First-principles data

Formula & Space group & System & Functional & Energy relative to the unstrained cell [meV/atom] & Mean in-plane stress, positive in tension [GPa] \\
\hline
Zn₂NCl & P3m1, #156 & -1% (0001) biaxial strain & PBE+D3(BJ) & 2.129 & -2.023 \\